Relaxed structures from a DFT study of Nb on Hf's site near the interface of amorphous HfO2 on amorphous SiO2

They can include metastable forms and reference structures, such as a clean host or a free molecule. Learned potentials proposed many of the starting structures, and made any amorphous part.

A periodic cell (Hf39NbO150Si35, charge -2, net moment 1 μB), relaxed in r2SCAN:
225
Lattice="11 0 0 0 11 0 0 0 24.3671" pbc="T T T"
Hf 8.01 7.531 0
O 7.163 3.956 0.072
Nb 3.72 10.907 0.07
Si 8.035 2.525 0.17
O 0.611 8.988 0.478
O 1.243 3.393 0.562
O 7.055 1.401 0.86
O 9.376 2.926 0.998
O 8.879 5.992 1.117
Hf 10.659 4.822 1.171
Hf 4.339 7.573 1.235
O 5.014 9.623 1.388
O 2.06 0.093 1.54
O 6.295 6.855 1.471
O 8.768 8.77 1.456
O 4.285 1.072 1.629
Hf 7.325 10.333 1.605
Hf 0.022 10.613 1.55
O 9.116 0.296 1.975
Hf 2.377 2.183 1.989
Hf 7.435 5.307 2.433
O 0.619 6.024 2.418
O 4.131 3.368 2.477
O 3.345 6.464 2.555
O 2.966 8.79 2.594
O 0.304 1.507 2.774
O 7.405 3.233 2.822
Hf 5.737 2.15 2.878
O 9.755 4.328 3.035
O 0.062 9.087 3.02
Hf 3.788 10.524 3.017
O 5.998 0.136 3.059
Hf 9.336 2.149 3.068
O 1.702 3.611 3.412
Hf 9.229 8.233 3.423
O 7.491 9.297 3.413
Hf 1.572 7.643 3.498
Hf 3.727 4.927 3.747
O 5.773 5.22 3.655
O 2.79 1.179 3.827
O 8.005 6.553 3.906
O 8.358 0.838 4.36
Hf 0.199 4.922 4.43
O 10.632 7.014 4.55
O 5.553 1.808 4.831
O 2.033 5.947 4.768
Hf 1.282 2.049 4.938
O 10.202 2.787 4.946
O 4.436 10.026 4.864
Hf 6.46 10.174 4.89
O 2.076 8.679 5.208
O 9.278 9.004 5.334
O 3.845 3.836 5.447
Hf 6.505 6.185 5.397
O 6.059 8.223 5.399
O 0.282 0.287 5.52
O 4.42 6.294 5.569
O 1.287 3.854 5.905
O 7.401 4.42 5.89
Hf 9.249 0.114 5.989
O 10.104 5.287 6.219
Hf 4.058 8.345 6.165
Hf 4.498 2.2 6.45
Hf 9.842 7.307 6.457
O 2.486 1.594 6.589
Hf 8.999 3.561 6.562
Hf 2.735 5.136 6.686
Hf 1.087 9.858 6.744
O 7.337 10.544 6.663
O 7.924 6.818 6.974
O 8.55 1.669 7.069
O 0.536 7.944 7.323
O 2.945 9.785 7.334
O 4.99 0.463 7.457
O 3.175 7.002 7.569
O 10.002 10.062 7.61
O 6.025 2.764 7.729
O 5.113 8.666 7.897
O 3.456 3.615 8.008
O 0.027 2.93 8.074
O 1.27 5.45 8.122
Hf 6.898 0.865 8.191
O 5.635 5.66 8.302
O 1.047 0.21 8.426
Hf 1.796 2.072 8.487
O 8.789 4.128 8.513
Hf 7.688 5.923 8.819
Hf 1.738 7.319 9.006
Hf 4.078 10.348 8.95
Hf 10.798 4.556 9.217
O 9.682 6.453 9.166
Hf 5.155 3.856 9.269
Hf 4.855 7.334 9.346
O 3.401 1.262 9.516
O 6.168 10.37 9.54
Hf 10.336 10.562 9.542
O 8.486 1.016 9.587
O 3.197 8.606 9.681
O 6.927 7.469 9.82
O 0.462 8.808 9.804
O 3.411 6.034 10.039
O 5.99 2.086 10.167
O 6.918 4.503 10.194
O 1.412 3.474 10.285
Hf 8.026 2.793 10.529
O 0.852 6.119 10.586
O 9.055 9.195 10.553
O 0.049 0.88 10.819
O 9.855 3.63 10.901
Hf 10.288 7.533 10.91
Hf 7.088 9.281 10.935
O 4.026 3.675 11.013
O 5.148 8.303 11.307
O 3.984 10.604 11.301
Hf 4.265 1.668 11.424
Hf 2.502 4.991 11.468
Hf 0.286 2.511 11.807
O 8.933 6.54 12.043
Si 4.211 9.29 12.202
O 7.291 10.777 12.18
O 2.41 1.877 12.34
O 7.959 2.288 12.413
O 0.272 7.934 12.568
Si 7.039 1.108 13.047
O 5.486 1.561 12.97
O 0.965 4.264 12.963
O 3.42 5.834 13.034
O 7.248 8.177 13.046
O 2.926 8.661 12.967
Si 8.371 7.041 13.44
O 5.18 9.712 13.468
O 0.295 1.774 13.691
Si 1.847 1.394 13.807
O 2.039 10.832 14.003
Si 0.037 7.619 14.112
Si 6.131 8.636 14.185
O 9.595 4.126 14.291
O 7.687 5.886 14.339
Si 2.334 9.308 14.341
Si 0.192 4.548 14.385
Si 4.285 5.996 14.365
O 5.313 7.271 14.423
O 9.444 7.817 14.392
O 7.504 0.831 14.585
O 5.07 4.586 14.613
O 0.388 6.13 14.597
O 2.741 2.182 14.885
O 1.003 8.619 14.93
Si 8.4 4.729 15.222
O 6.998 9.336 15.371
O 3.431 9.261 15.534
O 3.416 6.231 15.734
O 7.208 3.779 15.819
O 0.698 3.884 15.771
Si 7.653 10.799 15.794
Si 5.585 3.89 15.985
O 4.906 2.439 16.282
Si 3.35 1.995 16.363
O 9.191 10.817 16.361
O 9.203 5.358 16.48
O 0.262 1.461 16.801
O 3.046 0.496 16.853
Si 3.351 9.93 16.997
O 6.808 0.293 17.08
Si 0.859 2.966 17.077
O 5.041 4.813 17.228
Si 4.149 6.179 17.181
O 2.458 2.913 17.364
O 5.224 7.37 17.414
Si 10.012 0.67 17.481
O 4.732 9.875 17.755
O 2.326 9.061 17.886
Si 8.892 5.723 18.014
O 7.53 6.524 18.062
O 9.116 1.839 18.2
Si 6.151 10.377 18.22
O 3.026 6.449 18.314
O 0.113 3.508 18.421
Si 6.395 7.521 18.525
O 7.001 9.024 18.496
O 10.08 6.612 18.617
O 10.524 10.718 18.695
O 8.662 4.361 18.841
Si 9.658 3.118 19.048
Si 2.568 7.878 18.974
O 5.961 0.21 19.57
O 1.19 7.643 19.702
Si 10.656 7.315 19.944
O 5.894 7.118 20.008
O 3.642 8.393 20.07
Si 9.966 10.317 20.176
O 9.907 8.711 20.269
O 8.468 10.867 20.325
Si 7.053 0.527 20.703
O 9.675 2.855 20.655
O 7.187 2.127 20.754
Si 4.708 7.608 21.011
O 10.549 6.323 21.208
O 10.875 10.977 21.343
Si 8.337 2.895 21.585
O 3.935 6.329 21.622
O 7.786 4.37 21.894
O 5.324 8.617 22.102
O 6.562 10.979 22.109
O 1.084 2.064 22.481
O 1.18 7.771 22.648
Si 0.56 0.526 22.706
Si 10.811 6.832 22.738
O 2.647 4.252 22.798
O 5.218 4.364 22.767
Si 3.895 5.312 22.891
O 1.87 10.476 22.945
O 8.514 2.152 23.017
Si 5.737 9.922 23.023
Si 6.743 4.802 23.063
O 6.873 6.37 23.209
O 9.532 7.708 23.167
Si 1.985 2.958 23.506
O 0.005 5.592 23.735
Si 1.64 8.946 23.651
O 10.732 0.427 24.06
O 3.058 1.891 24.127
O 6.965 9.363 24.059
O 3.891 6.197 24.227
O 3.184 8.884 24.209

A periodic cell (Hf39NbO150Si35, charge -4, net moment 1 μB), relaxed in r2SCAN:
225
Lattice="11 0 0 0 11 0 0 0 24.3671" pbc="T T T"
O 7.16 3.945 0.022
Nb 3.805 10.826 0.09
Si 8.049 2.533 0.155
O 0.619 9.003 0.486
O 1.218 3.44 0.553
O 7.104 1.419 0.877
O 9.387 2.947 0.979
O 8.874 5.982 1.121
Hf 10.657 4.829 1.166
Hf 4.302 7.569 1.222
O 6.295 6.788 1.432
O 8.718 8.729 1.474
O 5.147 9.466 1.54
Hf 0.047 10.638 1.546
O 2.028 0.205 1.552
Hf 7.283 10.323 1.578
O 4.337 1.134 1.668
Hf 2.445 2.224 1.94
O 9.14 0.283 1.989
Hf 7.408 5.334 2.415
O 0.632 6.043 2.41
O 4.167 3.426 2.483
O 2.823 8.804 2.493
O 3.369 6.512 2.632
O 0.293 1.547 2.847
O 7.402 3.277 2.807
Hf 5.746 2.151 2.865
Hf 3.717 10.53 2.857
O 6.06 0.175 3.044
Hf 9.337 2.157 3.045
O 9.791 4.326 3.029
O 0.036 9.095 3.027
O 1.733 3.66 3.417
Hf 9.211 8.247 3.413
Hf 1.544 7.651 3.48
O 7.522 9.343 3.467
O 5.766 5.249 3.691
O 2.818 1.231 3.835
Hf 3.714 4.934 3.755
O 7.989 6.567 3.914
O 8.38 0.907 4.375
Hf 0.205 4.908 4.433
O 10.608 6.99 4.544
O 2.017 5.955 4.805
O 4.393 9.975 4.788
O 5.579 1.762 4.852
Hf 1.284 2.041 4.877
Hf 6.387 10.213 4.856
O 10.197 2.835 4.955
O 2.039 8.678 5.223
Hf 6.49 6.211 5.388
O 6.053 8.233 5.414
O 9.336 9.011 5.359
O 0.273 0.302 5.531
O 3.892 3.865 5.482
O 4.4 6.322 5.592
O 1.313 3.829 5.92
O 7.394 4.447 5.939
Hf 9.232 0.098 5.958
Hf 4.044 8.366 6.128
O 10.119 5.277 6.257
Hf 4.492 2.186 6.418
Hf 9.848 7.299 6.439
Hf 8.995 3.555 6.549
O 2.494 1.576 6.578
O 7.318 10.545 6.635
Hf 2.731 5.149 6.678
Hf 1.069 9.86 6.729
O 7.934 6.838 6.988
O 8.547 1.664 7.074
O 2.926 9.788 7.332
O 0.515 7.949 7.351
O 4.983 0.452 7.452
O 3.172 7.011 7.596
O 9.997 10.099 7.627
O 6.011 2.745 7.736
O 5.096 8.678 7.894
O 3.439 3.615 8.028
O 0.021 2.918 8.107
O 1.265 5.452 8.144
Hf 6.902 0.85 8.158
O 5.617 5.653 8.306
Hf 1.809 2.082 8.438
O 1.058 0.213 8.457
O 8.784 4.114 8.528
Hf 7.679 5.909 8.797
Hf 4.058 10.351 8.933
Hf 1.73 7.324 9.009
Hf 10.791 4.554 9.222
O 9.659 6.435 9.212
Hf 5.142 3.843 9.258
Hf 4.841 7.337 9.322
O 3.396 1.271 9.521
O 6.161 10.37 9.537
Hf 10.34 10.565 9.544
O 8.468 1.011 9.589
O 3.188 8.616 9.695
O 6.915 7.46 9.814
O 0.452 8.811 9.828
O 3.402 6.048 10.058
O 5.978 2.087 10.19
O 6.905 4.496 10.19
O 1.403 3.482 10.307
Hf 8.018 2.789 10.513
O 0.845 6.128 10.607
O 9.041 9.188 10.552
O 0.003 0.864 10.876
O 9.843 3.631 10.919
Hf 10.275 7.532 10.913
Hf 7.074 9.277 10.912
O 4.018 3.679 11.021
O 5.143 8.301 11.314
O 3.979 10.608 11.314
Hf 4.264 1.671 11.416
Hf 2.494 4.994 11.463
Hf 0.279 2.515 11.806
O 8.942 6.531 12.076
Si 4.204 9.288 12.2
O 7.273 10.755 12.193
O 2.405 1.872 12.347
O 7.949 2.273 12.406
O 0.25 7.959 12.583
Si 7.029 1.097 13.043
O 5.476 1.553 12.979
O 0.962 4.271 12.972
O 2.914 8.665 12.97
O 3.415 5.829 13.05
O 7.238 8.164 13.058
Si 8.366 7.042 13.46
O 5.163 9.702 13.481
O 0.294 1.798 13.709
Si 1.839 1.396 13.809
O 2.007 10.831 14.015
Si 0.02 7.627 14.12
Si 6.124 8.633 14.19
O 9.594 4.117 14.308
Si 2.32 9.309 14.342
Si 0.19 4.551 14.386
O 7.684 5.883 14.359
Si 4.282 5.99 14.375
O 5.308 7.266 14.442
O 9.43 7.825 14.418
O 7.493 0.829 14.59
O 5.074 4.581 14.625
O 0.368 6.135 14.598
O 2.751 2.164 14.891
O 0.997 8.614 14.945
Si 8.402 4.725 15.235
O 6.997 9.337 15.374
O 3.417 9.264 15.533
O 3.416 6.215 15.749
O 7.212 3.773 15.832
O 0.717 3.905 15.774
Si 7.661 10.797 15.797
Si 5.587 3.879 15.993
O 4.914 2.424 16.286
O 9.21 10.822 16.342
Si 3.357 1.98 16.368
O 9.209 5.362 16.484
O 0.279 1.475 16.772
O 3.045 0.488 16.873
Si 3.358 9.919 17.003
O 6.844 0.276 17.106
Si 0.873 2.975 17.071
O 5.041 4.794 17.238
Si 4.15 6.164 17.196
O 2.472 2.915 17.361
O 5.226 7.352 17.422
Si 10.034 0.678 17.461
O 4.761 9.872 17.714
O 2.35 9.041 17.898
Si 8.901 5.731 18.019
O 7.529 6.513 18.062
O 9.139 1.856 18.162
Si 6.164 10.361 18.239
O 3.029 6.427 18.327
O 0.132 3.51 18.417
O 6.993 8.997 18.517
O 10.088 6.631 18.604
Si 6.386 7.496 18.55
O 10.578 10.74 18.668
O 8.682 4.364 18.837
Si 9.673 3.118 19.042
Si 2.589 7.862 18.998
O 5.951 0.193 19.583
O 1.204 7.622 19.708
Si 10.662 7.326 19.945
O 5.88 7.066 20.014
O 3.672 8.384 20.068
Si 9.99 10.344 20.149
O 9.932 8.737 20.232
O 8.483 10.885 20.189
O 9.687 2.845 20.64
Si 7.08 0.501 20.696
O 7.207 2.105 20.73
Si 4.734 7.622 21.054
O 10.511 6.332 21.194
O 10.855 0.013 21.329
Si 8.344 2.882 21.573
O 3.929 6.369 21.677
O 7.784 4.358 21.85
O 5.396 8.65 22.067
O 6.711 10.913 22.103
O 1.111 2.041 22.485
Si 0.587 0.5 22.712
O 2.615 4.267 22.748
O 5.213 4.344 22.688
Si 10.77 6.835 22.739
O 1.134 7.757 22.651
Si 3.89 5.286 22.899
O 1.843 10.411 22.905
O 8.537 2.154 23.002
Si 6.731 4.786 23.02
Si 5.724 9.99 23.052
O 6.861 6.353 23.161
O 9.492 7.707 23.156
Si 1.988 2.974 23.51
O 10.957 5.576 23.708
Si 1.659 8.913 23.662
O 6.997 9.342 24.047
O 10.732 0.429 24.051
O 3.063 1.99 24.189
O 3.195 8.709 24.161
O 3.917 6.064 24.291
Hf 7.96 7.525 24.358

A periodic cell (Hf39NbO150Si35, charge -3), relaxed in r2SCAN:
225
Lattice="11 0 0 0 11 0 0 0 24.3671" pbc="T T T"
O 7.173 3.925 0.03
Si 8.062 2.507 0.14
Nb 3.769 10.886 0.107
O 0.621 9.003 0.488
O 1.223 3.424 0.566
O 7.109 1.36 0.799
O 9.386 2.926 0.987
O 8.873 5.976 1.109
Hf 10.653 4.824 1.171
Hf 4.341 7.57 1.245
O 2.04 0.158 1.545
O 6.297 6.792 1.457
O 8.723 8.74 1.476
O 5.138 9.507 1.522
O 4.343 1.109 1.627
Hf 7.297 10.326 1.592
Hf 0.031 10.631 1.556
O 9.133 0.283 2.007
Hf 2.397 2.21 1.973
Hf 7.434 5.304 2.431
O 0.626 6.026 2.418
O 4.13 3.398 2.48
O 2.866 8.792 2.52
O 3.377 6.492 2.607
O 0.307 1.532 2.813
O 7.396 3.227 2.796
Hf 5.721 2.164 2.918
Hf 3.735 10.521 2.889
O 9.743 4.341 3.033
O 0.04 9.087 3.025
O 6.051 0.187 3.053
Hf 9.337 2.151 3.059
O 1.707 3.641 3.418
Hf 9.212 8.245 3.43
Hf 1.549 7.645 3.489
O 7.517 9.344 3.466
O 5.776 5.203 3.68
O 2.819 1.218 3.827
Hf 3.717 4.929 3.758
O 7.987 6.563 3.909
O 8.381 0.9 4.383
Hf 0.197 4.909 4.433
O 10.611 6.994 4.548
O 2.02 5.948 4.789
O 4.397 9.981 4.789
O 5.571 1.773 4.875
Hf 1.289 2.044 4.911
O 10.211 2.827 4.944
Hf 6.396 10.208 4.873
O 2.047 8.673 5.214
Hf 6.497 6.197 5.392
O 6.05 8.228 5.406
O 9.325 9.002 5.362
O 0.275 0.299 5.527
O 3.87 3.843 5.467
O 4.409 6.303 5.574
O 1.304 3.838 5.917
O 7.402 4.43 5.912
Hf 9.235 0.093 5.974
Hf 4.047 8.353 6.136
O 10.115 5.275 6.247
Hf 4.487 2.195 6.459
Hf 9.848 7.293 6.455
O 2.487 1.582 6.592
Hf 8.999 3.549 6.556
O 7.323 10.54 6.645
Hf 2.732 5.14 6.684
Hf 1.076 9.859 6.735
O 7.927 6.824 6.978
O 8.552 1.659 7.077
O 0.526 7.947 7.342
O 2.936 9.786 7.323
O 4.989 0.448 7.448
O 3.172 7.005 7.579
O 10.002 10.088 7.627
O 6.019 2.75 7.747
O 5.101 8.671 7.889
O 3.45 3.613 8.021
O 0.021 2.92 8.091
O 1.268 5.449 8.133
Hf 6.903 0.852 8.174
O 5.627 5.655 8.301
O 1.061 0.204 8.449
Hf 1.798 2.072 8.471
O 8.784 4.118 8.521
Hf 7.683 5.914 8.806
Hf 4.065 10.347 8.936
Hf 1.734 7.32 9.006
Hf 10.792 4.553 9.216
O 9.672 6.444 9.181
Hf 5.148 3.852 9.273
Hf 4.849 7.335 9.327
O 3.407 1.268 9.515
O 6.162 10.369 9.537
Hf 10.34 10.56 9.549
O 8.473 1.011 9.592
O 3.192 8.61 9.684
O 6.921 7.465 9.812
O 0.458 8.807 9.82
O 3.41 6.037 10.045
O 5.984 2.089 10.19
O 6.911 4.502 10.194
O 1.407 3.476 10.294
Hf 8.021 2.79 10.521
O 0.848 6.122 10.594
O 9.047 9.188 10.553
O 0.028 0.876 10.845
O 9.848 3.632 10.909
Hf 10.281 7.528 10.909
Hf 7.08 9.278 10.922
O 4.02 3.675 11.022
O 5.144 8.301 11.306
O 3.978 10.605 11.305
Hf 4.267 1.666 11.422
Hf 2.498 4.992 11.464
Hf 0.281 2.516 11.807
O 8.935 6.534 12.057
Si 4.206 9.287 12.197
O 7.282 10.765 12.186
O 2.406 1.875 12.34
O 7.957 2.28 12.41
O 0.261 7.944 12.573
Si 7.036 1.101 13.045
O 5.482 1.554 12.977
O 0.963 4.271 12.963
O 3.419 5.832 13.04
O 7.241 8.171 13.049
O 2.918 8.662 12.964
Si 8.367 7.042 13.447
O 5.17 9.706 13.47
O 0.295 1.788 13.7
Si 1.844 1.396 13.805
O 2.024 10.832 14.005
Si 0.028 7.624 14.114
Si 6.126 8.635 14.185
O 9.595 4.125 14.299
O 7.685 5.887 14.347
Si 2.326 9.309 14.337
Si 0.192 4.552 14.381
Si 4.284 5.993 14.368
O 5.31 7.269 14.431
O 9.437 7.823 14.401
O 7.503 0.829 14.587
O 5.075 4.584 14.619
O 0.379 6.135 14.597
O 2.75 2.174 14.883
O 0.998 8.619 14.934
Si 8.403 4.733 15.229
O 6.996 9.337 15.37
O 3.424 9.262 15.528
O 3.415 6.222 15.739
O 7.213 3.783 15.829
O 0.712 3.893 15.763
Si 7.66 10.796 15.794
Si 5.588 3.887 15.989
O 4.913 2.434 16.283
O 9.204 10.813 16.349
Si 3.357 1.989 16.361
O 9.212 5.372 16.478
O 0.274 1.465 16.782
O 3.046 0.493 16.856
Si 3.355 9.926 16.994
O 6.83 0.285 17.092
Si 0.868 2.97 17.065
O 5.04 4.805 17.233
Si 4.145 6.172 17.186
O 2.467 2.914 17.358
O 5.219 7.363 17.419
Si 10.025 0.672 17.466
O 4.747 9.876 17.727
O 2.338 9.053 17.886
Si 8.894 5.733 18.012
O 7.527 6.524 18.05
O 9.126 1.848 18.166
Si 6.156 10.372 18.227
O 3.02 6.437 18.316
O 0.119 3.515 18.403
Si 6.388 7.511 18.533
O 6.994 9.013 18.506
O 10.077 6.62 18.626
O 10.55 10.733 18.683
O 8.662 4.362 18.821
Si 9.662 3.122 19.026
Si 2.576 7.872 18.98
O 5.949 0.203 19.575
O 1.195 7.642 19.701
O 5.891 7.092 20.009
Si 10.66 7.327 19.953
O 3.659 8.386 20.06
Si 9.973 10.336 20.163
O 8.466 10.873 20.248
O 9.92 8.73 20.258
O 9.683 2.859 20.627
Si 7.061 0.516 20.696
O 7.197 2.117 20.737
Si 4.718 7.609 21.024
O 10.549 6.341 21.216
O 10.847 0.011 21.34
Si 8.347 2.894 21.562
O 3.93 6.339 21.634
O 7.776 4.364 21.856
O 5.346 8.625 22.087
O 6.631 10.95 22.105
O 1.085 2.062 22.493
Si 0.559 0.522 22.715
O 5.211 4.36 22.746
O 1.187 7.768 22.67
O 2.633 4.258 22.79
Si 10.812 6.846 22.754
Si 3.888 5.307 22.896
O 1.841 10.456 22.921
O 8.566 2.16 22.985
Si 6.742 4.785 23.041
Si 5.732 9.945 23.03
O 6.878 6.353 23.186
O 9.531 7.719 23.176
Si 1.979 2.966 23.52
O 10.996 5.593 23.733
Si 1.658 8.956 23.663
O 6.978 9.34 24.043
O 10.719 0.431 24.064
O 3.04 1.933 24.183
O 3.89 6.173 24.242
O 3.209 8.874 24.212
Hf 7.991 7.523 24.361

A periodic cell (Hf39NbO150Si35, charge -1), relaxed in r2SCAN:
225
Lattice="11 0 0 0 11 0 0 0 24.3671" pbc="T T T"
Hf 8.051 7.556 0.014
O 7.217 4.013 0.1
Si 8.032 2.547 0.179
Nb 3.689 10.909 0.186
O 1.438 3.219 0.521
O 0.648 8.892 0.514
O 7.002 1.44 0.828
O 9.381 2.938 1.02
Hf 10.679 4.781 1.173
O 8.956 6.039 1.167
Hf 4.396 7.545 1.19
O 1.955 0.146 1.273
O 4.961 9.832 1.269
O 8.89 8.902 1.367
Hf 10.918 10.566 1.443
O 6.359 6.901 1.471
Hf 7.307 10.388 1.554
O 4.133 1.107 1.761
O 9.049 0.355 1.932
Hf 2.238 2.153 2.138
O 0.642 5.998 2.4
Hf 7.537 5.273 2.463
O 3.361 6.499 2.509
O 4.04 3.393 2.572
O 3.092 8.864 2.627
O 0.232 1.43 2.688
O 7.406 3.203 2.85
Hf 5.678 2.203 2.93
O 0.087 9.133 3.009
O 5.979 0.159 3.092
Hf 9.311 2.11 3.089
O 9.715 4.33 3.075
O 7.423 9.21 3.248
Hf 3.85 10.569 3.232
Hf 1.615 7.695 3.439
Hf 9.244 8.262 3.355
O 1.501 3.531 3.454
O 5.833 5.227 3.639
Hf 3.812 5.018 3.795
O 2.624 1.046 3.916
O 8.066 6.556 3.924
O 8.294 0.709 4.349
Hf 0.202 5.015 4.402
O 10.677 7.113 4.512
O 2.061 5.997 4.713
O 5.417 1.926 4.838
Hf 6.627 10.105 4.869
O 10.12 2.609 5.015
O 4.585 10.066 4.989
Hf 1.234 2.091 5.098
O 2.168 8.706 5.144
O 9.141 9.052 5.247
O 3.65 3.794 5.394
Hf 6.568 6.169 5.416
O 6.119 8.186 5.401
O 0.285 0.265 5.54
O 4.479 6.239 5.576
O 1.155 3.96 5.915
O 7.417 4.399 5.894
Hf 9.263 0.221 6.02
O 10.041 5.37 6.135
Hf 4.13 8.328 6.187
Hf 9.8 7.386 6.4
Hf 4.42 2.272 6.543
Hf 9.036 3.602 6.594
O 2.4 1.679 6.735
Hf 2.679 5.141 6.704
Hf 1.139 9.807 6.667
O 7.338 10.592 6.684
O 7.934 6.833 7
O 8.523 1.722 7.109
O 0.522 7.948 7.272
O 2.986 9.782 7.291
O 4.968 0.52 7.484
O 3.152 7.017 7.529
O 9.907 10.011 7.588
O 6.01 2.808 7.753
O 5.139 8.67 7.911
O 3.523 3.74 7.99
O 0.012 2.976 8.059
O 1.237 5.489 8.135
Hf 6.873 0.899 8.206
O 1.026 0.069 8.331
O 5.67 5.719 8.336
O 8.801 4.177 8.526
Hf 1.609 1.93 8.713
Hf 7.707 5.963 8.866
Hf 4.081 10.367 8.944
Hf 1.737 7.345 9
Hf 10.794 4.597 9.249
O 9.693 6.474 9.227
Hf 5.154 3.919 9.289
Hf 4.879 7.364 9.387
O 3.379 1.274 9.516
Hf 10.313 10.557 9.469
O 8.495 1.025 9.612
O 6.154 10.397 9.552
O 3.199 8.622 9.664
O 0.452 8.824 9.783
O 6.951 7.516 9.856
O 3.433 6.05 10.032
O 5.984 2.114 10.176
O 6.932 4.537 10.222
O 1.408 3.535 10.303
O 0.264 1.093 10.426
Hf 8.004 2.809 10.554
O 0.875 6.167 10.609
O 9.076 9.249 10.59
O 9.845 3.63 10.914
Hf 10.3 7.573 10.945
O 4.017 3.693 11.025
Hf 7.098 9.324 10.957
O 5.152 8.335 11.316
O 3.97 10.622 11.305
Hf 4.266 1.688 11.429
Hf 2.508 5.027 11.472
Hf 0.289 2.534 11.795
O 8.951 6.567 12.067
Si 4.209 9.314 12.214
O 7.285 10.819 12.194
O 2.394 1.865 12.323
O 7.944 2.317 12.435
O 0.276 7.993 12.597
O 5.467 1.591 12.982
O 0.943 4.228 12.961
O 3.401 5.858 13.04
O 2.944 8.647 12.978
Si 7.019 1.139 13.073
O 7.256 8.204 13.054
Si 8.374 7.064 13.462
O 5.184 9.739 13.471
O 0.254 1.664 13.6
Si 1.824 1.351 13.779
O 2.051 10.8 13.99
Si 0.04 7.633 14.135
Si 6.125 8.652 14.188
O 9.57 4.13 14.274
O 7.68 5.907 14.349
Si 0.165 4.547 14.38
Si 4.278 6.014 14.366
O 5.307 7.285 14.408
O 9.45 7.831 14.42
Si 2.355 9.284 14.36
O 7.47 0.854 14.606
O 5.056 4.6 14.596
O 0.385 6.125 14.567
O 2.673 2.165 14.871
O 1.031 8.596 14.966
Si 8.379 4.728 15.216
O 6.983 9.345 15.38
O 3.458 9.256 15.546
O 3.41 6.247 15.733
O 7.184 3.775 15.797
O 0.662 3.859 15.752
Si 7.632 10.808 15.802
Si 5.561 3.889 15.964
O 4.873 2.439 16.234
Si 3.322 1.987 16.337
O 9.175 10.818 16.336
O 9.187 5.332 16.482
O 3.04 0.489 16.838
O 0.25 1.44 16.8
Si 3.353 9.928 17.01
O 6.794 0.293 17.094
Si 0.839 2.951 17.066
O 5.023 4.805 17.214
Si 4.139 6.177 17.181
O 2.439 2.909 17.343
O 5.218 7.364 17.419
Si 9.998 0.642 17.472
O 4.717 9.884 17.8
O 2.317 9.055 17.883
Si 8.876 5.689 18.019
O 7.525 6.509 18.072
O 9.116 1.802 18.22
Si 6.149 10.375 18.238
O 3.011 6.44 18.311
O 0.098 3.497 18.408
Si 6.393 7.514 18.526
O 6.998 9.017 18.5
O 10.076 6.561 18.625
O 10.479 10.642 18.656
O 8.642 4.324 18.844
Si 9.655 3.094 19.05
Si 2.546 7.868 18.969
O 5.988 0.212 19.588
O 1.168 7.641 19.7
Si 10.644 7.276 19.946
O 5.888 7.112 20.011
O 3.617 8.37 20.075
Si 9.964 10.263 20.154
O 9.868 8.659 20.276
O 8.49 10.854 20.393
Si 7.069 0.525 20.728
O 9.701 2.837 20.66
O 7.207 2.125 20.791
Si 4.688 7.583 21
O 10.569 6.273 21.209
O 10.96 10.915 21.252
Si 8.372 2.895 21.599
O 3.939 6.296 21.626
O 7.863 4.386 21.91
O 5.283 8.593 22.106
O 6.531 10.971 22.122
O 1.166 1.943 22.504
Si 0.586 0.419 22.654
O 5.304 4.365 22.744
Si 10.841 6.755 22.741
O 1.227 7.664 22.683
O 2.745 4.163 22.788
Si 3.954 5.264 22.878
O 8.532 2.165 23.041
Si 5.69 9.903 22.996
O 1.879 10.371 22.952
Si 6.812 4.832 23.062
O 6.93 6.401 23.21
O 9.581 7.648 23.189
Si 2.176 2.802 23.451
O 0.014 5.498 23.737
Si 1.667 8.857 23.674
O 3.366 1.711 23.811
O 10.64 0.281 23.93
O 6.91 9.348 24.067
O 3.965 6.143 24.23
O 3.204 8.819 24.248
